DFT results

At the DFT (r2SCAN) level, BaHfSe<sub>3</sub> (Pnma) shows a bulk modulus of 66 GPa. According to r2SCAN+rVV10, CaHg<sub>2</sub>Cl<sub>6</sub> (Pnnm) has a bulk modulus of 33 GPa. According to r2SCAN+rVV10, Rb<sub>2</sub>PdSe<sub>2</sub> (Immm) has a bulk modulus of 33 GPa. At the r2SCAN+rVV10 level, Li<sub>2</sub>EuBe<sub>2</sub>Si<sub>2</sub> (R-3m) shows a bulk modulus of 57 GPa. According to r2SCAN+rVV10, Cs2Rb3AgAu4 (R-3m) has a bulk modulus of 17 GPa. According to r2SCAN+U, MnFeO(BO<sub>3</sub>) (Pnma) has a bulk modulus of 151 GPa. According to DFT-PBE, n = 2 Ruddlesden–Popper Sr<sub>3</sub>Ti<sub>2</sub>O<sub>7</sub> has a bulk modulus of 138 GPa. According to DFT (r2SCAN), La<sub>2</sub>Al<sub>2</sub>I (P6<sub>3</sub>/mmc) has a bulk modulus of 50 GPa. At the r2SCAN+U level, MnVO<sub>2</sub>F<sub>4</sub> (P1) shows a bulk modulus of 32 GPa. According to r2SCAN+rVV10, Rb3Au3Bi2 (R-3m) has a bulk modulus of 21 GPa. According to r2SCAN+rVV10, Na2AgBi (Cmme) has a bulk modulus of 24 GPa. According to DFT (r2SCAN), TiIn (P4/mmm) has a bulk modulus of 107 GPa. At the DFT (r2SCAN) level, LiBaSb (P6<sub>3</sub>/mmc) shows a bulk modulus of 32 GPa. According to r2SCAN+rVV10, LaPdBi (P63mc) has a bulk modulus of 79 GPa. According to DFT (r2SCAN), LuRhSn (P-62m) has a bulk modulus of 122 GPa. At the DFT (r2SCAN) level, CsCuHfTe<sub>2</sub>Se (Cmcm) shows a bulk modulus of 31 GPa. At the DFT (r2SCAN) level, Li<sub>3</sub>AlF<sub>6</sub> (R3) shows a bulk modulus of 69 GPa. At the DFT (r2SCAN) level, HgRh<sub>2</sub>SnSe<sub>4</sub> (P2/m) shows a bulk modulus of 67 GPa. According to DFT-PBE, Mg<sub>5</sub>As<sub>2</sub>O<sub>10</sub> (P-1) has a bulk modulus of 107 GPa. According to DFT (r2SCAN), NaBiHgF6 (P3) has a bulk modulus of 86 GPa. At the r2SCAN+rVV10 level, Hg3Au2S4 (C2/c) shows a bulk modulus of 34 GPa. According to DFT-PBE, RbNa<sub>2</sub>I<sub>3</sub> (P-3m1) has a bulk modulus of 13 GPa. At the DFT (r2SCAN) level, LuFe<sub>2</sub>P<sub>2</sub> (I4/mmm) shows a bulk modulus of 181 GPa. According to DFT-PBE, NaIO4 (P3121) has a bulk modulus of 3 GPa. According to DFT (r2SCAN), Mg<sub>4</sub>ZnO<sub>5</sub> (I4/m) has a bulk modulus of 172 GPa. At the r2SCAN+rVV10 level, Rb<sub>3</sub>NaBe<sub>4</sub>As<sub>4</sub> (Cm) shows a bulk modulus of 24 GPa. At the r2SCAN+rVV10 level, cubic vacancy-ordered double perovskite Rb<sub>2</sub>TeI<sub>6</sub> shows a bulk modulus of 15 GPa. According to DFT (r2SCAN), Cu2Se3S (P21) has a bulk modulus of 75 GPa. According to DFT (r2SCAN), PtZn<sub>2</sub>In (Cmcm) has a bulk modulus of 80 GPa. At the DFT-PBE level, MnCr<sub>3</sub>N<sub>4</sub> (P-6m2) shows a bulk modulus of 308 GPa. According to DFT (r2SCAN), PaNiSi (P-6m2) has a bulk modulus of 143 GPa. At the DFT-PBE level, ScNiBe<sub>2</sub> (Cmcm) shows a bulk modulus of 84 GPa.